First-principles data

According to r2SCAN, hexagonal Zr₃C₂Sb (space group P6₃/mmc) has a shear modulus of 85 GPa and a Young's modulus of 217 GPa.
At the r2SCAN+rVV10 level, rhombohedral CaY₇Si₈Te₂₄ (space group R3) shows a shear modulus of 14 GPa and a Young's modulus of 35 GPa.
At the r2SCAN+rVV10 level, rhombohedral Pt₈Te₇ (space group R3m) shows a shear modulus of 19 GPa and a Young's modulus of 50 GPa.
At the r2SCAN level, orthorhombic PaVO₅ (space group Pnma) shows a shear modulus of 25 GPa and a Young's modulus of 59 GPa.
At the r2SCAN+U level, MoO3 (space group R3) shows a shear modulus of 22 GPa and a Young's modulus of 59 GPa.
At the r2SCAN+rVV10 level, tetragonal NaNb₈In (space group P4/nmm) shows a shear modulus of 20 GPa and a Young's modulus of 56 GPa.
At the r2SCAN level, rhombohedral Li₂BeNb₂O₅ (space group R3m) shows a shear modulus of 117 GPa and a Young's modulus of 287 GPa.
According to r2SCAN, Co4Ni16OsPt19 (space group I4) has a shear modulus of 97 GPa and a Young's modulus of 256 GPa.